initially bare amorphous HfO2, then modified (O replaced by 2 Cl: 5.0 per nm²), recoil ejection of HfCl3 from the surface, kick along the outward normal to the group HfCl3 as a whole, which has 1 Hf-O and 2 Hf-Cl bonds to the surface and whose Hf lies 1.94 Å below the highest atom, 1.19 nm² cell at 0 K
functional: r2SCAN molecular dynamics
remark: not checked against measurements; a learned potential made the glass
estimated outward translational kinetic energy of emitted HfCl₄ far from the surface, given a recoil of 3.525 eV: 1.11 eV
estimated outward translational kinetic energy of emitted HfCl₄ far from the surface, given a recoil of 5.875 eV: 3.20 eV
estimated outward translational kinetic energy of emitted HfCl₄ far from the surface, given a recoil of 9.791 eV: 6.37 eV